According to MACE-MPA-0 (machine-learned potential), AlNbO4 (Cmc21) has a frequency of the highest optical mode at Γ in the computed cell of 954.4 cm⁻¹. At the DFT-PBEsol level, a (110) slab of orthorhombic Nb3MoCo2 intermetallic (Fmm2, #42) (film thickness 6.4 Å) shows a D(E) averaged from about 0.2 eV below to about 0.2 eV above EF of 1.244 states/eV per atom. According to RPBE, a neutral Hf vacancy in HfSiC2 (R3m) (28-atom cell) has a total spin magnetic moment of the cell of 2 μB and a maximum atom-resolved spin moment of 0.605 μB. At the PET-OMat-S (machine-learned potential) level, a neutral In vacancy (V_In) (site 1 of 4) in trigonal indium gallium nitride (In2GaN3) (P3m1, #156) (36-atom host supercell, chemical potentials taken from the elemental phases) shows a ΔEf of 5.72 eV. At the DFT-PBEsol level, Al replacing Si (Al_Si) (site 1 of 4) in monoclinic zirconium titanium silicide (ZrTi3Si4) (Pm, #6) (3.12% Al substitution) shows a lattice parameter along the a axis of 5.064 Å, a length of lattice vector b of 3.665 Å, a cell length c of 6.602 Å, an avg. dopant–NN distance (9 neighbors) of 2.642 Å and a volumetric strain based on volume per atom of 0.399 %. At the rev-vdW-DF2 level, a two-dimensional structure of orthorhombic BrGePPb (Pmn21, #31) (2-layer stack) shows a calculated Eg of 0.61 eV. At the DFT-PBEsol level, monoclinic ZrTa2Ga9 intermetallic (C2/m, #12) shows a lattice parameter along the a axis of 13.91 Å, a length of lattice vector b of 5.389 Å, a cell length c of 5.154 Å, a density ρ of 9.373 g/cm^3, an average nearest-neighbor distance of 2.682 Å and an angle β between the conventional lattice vectors a and c of 97.72 °. At the MACE-MPA-0 (machine-learned potential) level, a (100) slab of orthorhombic hafnium titanium nitride (HfTiN) (Cmmm, #65) (film thickness 7.0 Å) shows a surface energy per unit area of 1.89 J/m^2.